DFT results

Within GGA-PBEsol, the (010) surface of Hf6VZn5 in Cmmm (13.9 Å film) is found to have a mean distance to the nearest neighbour of 2.738 Å, a distance between the film's outermost nuclei of 11.63 Å and a shortest distance between two atoms of 2.595 Å.

Within r²SCAN, the (110) surface of Zr2AgIn in P4/mmm (4.4 Å film) is found to have a mean distance to the nearest neighbour of 2.900 Å, a distance between the film's outermost nuclei of 2.475 Å and a shortest distance between two atoms of 2.803 Å.

tetragonal LaNiSiN (100) in P4/nmm (7.6 Å slab) was studied in r²SCAN, where its mean distance to the nearest neighbour equals 2.058 Å, its distance between the film's outermost nuclei equals 5.884 Å and its shortest distance between two atoms equals 1.768 Å.

Within r²SCAN, the (10-10) surface of CaPt2In in P63/mmc (3.9 Å film) is found to have a mean distance to the nearest neighbour of 2.653 Å, a distance between the film's outermost nuclei of 2.899 Å and a shortest distance between two atoms of 2.585 Å.

Within HSE06, monoclinic BaCa$_{4}$Te$_{5}$ (110) in C2/m (8.6 Å slab) is found to have a mean distance to the nearest neighbour of 3.009 Å, a distance between the film's outermost nuclei of 8.095 Å and a shortest distance between two atoms of 2.848 Å.

Within GGA-PBEsol, a film with its surfaces parallel to the (110) planes of GaGe$_{2}$Bi (thickness of about 8 Å, with substitution of the outermost Bi by Sb) is found to have a mean distance to the nearest neighbour of 2.523 Å, a height between the outermost atoms of 7.226 Å and a distance from a replaced site to the nearest atom of the rest of the film of 2.640 Å.

Within r2SCAN+D3(BJ), a 2D sheet of orthorhombic MoReSe$_{4}$ in Pmmn (layer number N = 1) is found to have a mean distance to the nearest neighbour of 2.506 Å, a height between the outermost atoms of 3.538 Å, a lattice constant a of 3.233 Å and a lattice constant b of 5.765 Å.

Within r2SCAN+rVV10, a 2D sheet of rhombohedral Li$_{2}$OsCl$_{6}$ in R-3 (layer number N = 1) is found to have a mean distance to the nearest neighbour of 2.381 Å, a height between the outermost atoms of 2.692 Å and a lattice constant a of 6.164 Å.

orthorhombic In$_{2}$GaAs$_{3}$ (110) in C222$_{1}$ (17.0 Å slab) was studied in GGA-PBEsol, where its mean distance to the nearest neighbour equals 2.558 Å, its distance between the film's outermost nuclei equals 15.60 Å and its shortest distance between two atoms equals 2.466 Å.

A (110) film of V2MoMn (about 8 Å thick, with Hf for the outermost Mn) was studied in GGA-PBEsol, where its mean distance to the nearest neighbour equals 2.498 Å, its height between the outermost atoms equals 7.071 Å and its distance from a replaced site to the nearest atom of the rest of the film equals 2.639 Å.

orthorhombic TiWSi (001) in Pnma (8.0 Å slab) was studied in r²SCAN, where its mean distance to the nearest neighbour equals 2.520 Å, its distance between the film's outermost nuclei equals 6.440 Å and its shortest distance between two atoms equals 2.478 Å.

tetragonal AgZn$_{2}$GaO$_{4}$ (100) in I-42m (7.2 Å slab) was studied in HSE06, where its mean distance to the nearest neighbour equals 1.899 Å, its distance between the film's outermost nuclei equals 6.768 Å and its shortest distance between two atoms equals 1.785 Å.

hexagonal In (11-20) in P6$_{3}$/m (8.8 Å slab) was studied in GGA-PBEsol, where its mean distance to the nearest neighbour equals 3.062 Å, its distance between the film's outermost nuclei equals 7.939 Å and its shortest distance between two atoms equals 2.990 Å.

Within r²SCAN, hexagonal Y$_{3}$CBi (10-10) in P6$_{3}$/mmc (11.7 Å slab) is found to have a mean distance to the nearest neighbour of 2.597 Å, a distance between the film's outermost nuclei of 9.648 Å and a shortest distance between two atoms of 2.386 Å.

orthorhombic Mn$_{5}$Ga$_{6}$ (001) in Immm (5.9 Å slab) was studied in r²SCAN, where its mean distance to the nearest neighbour equals 2.611 Å, its distance between the film's outermost nuclei equals 4.850 Å and its shortest distance between two atoms equals 2.589 Å.

orthorhombic FeCo$_{3}$Ge (001) in Cmcm (7.9 Å slab) was studied in r²SCAN, where its mean distance to the nearest neighbour equals 2.398 Å, its distance between the film's outermost nuclei equals 6.324 Å and its shortest distance between two atoms equals 2.368 Å.